Calculated properties

MACE-MPA-0 (machine-learned potential) predicts that Ir2RhAl3 [Cmmm] (+2% biaxial strain parallel to (001), zero out-of-plane strain) (remark: without LO-TO splitting) has a maximum zone-center phonon frequency (no LO-TO splitting) of 298 cm^-1.
PET-OMat-S+D3(BJ) (machine-learned potential) predicts that Cd3ZnTe4 [Amm2] (-3% strain applied along the [100] axis) has an E_strain of 3.686 meV/atom and a σ (uniaxial, tension positive) of -1.240 GPa.
AM05 gives BaAgSi [P6_3/mmc] a formation enthalpy of -0.29 eV/atom.
rVV10 predicts that NiGa2S4 [C2/m] (-1.5% uniaxial strain along [010]) has a lattice parameter a of 6.387 Å, a lattice constant b of 3.616 Å, a c lattice constant of 12.10 Å, a ρ of 3.879 g/cm^3, a mean nearest-neighbour distance of 2.303 Å and a distance from sulfur to the closest atom in its first coordination shell of 2.247 Å.